Calculated properties

compound; functional; energy barrier measured from the isolated adsorbed reactants [eV]
conversion of adsorbed CCCHCHO and adsorbed oxygen into adsorbed CCCHCO and adsorbed OH on Ir(100); RPBE//rev-vdW-DF2; 1.41